First-principles data

compound & symmetry & theory & remark & energy of mixing ΔE_mix (reference states: Ag4Sn and Au4Sn, both in space group I4/m) [meV per atom] \\
\hline
intermetallic Ag2Au2Sn & Cm, #8 & r2SCAN+rVV10 & doubtful: it includes the strain energy of another functional's geometry & -45.65 \\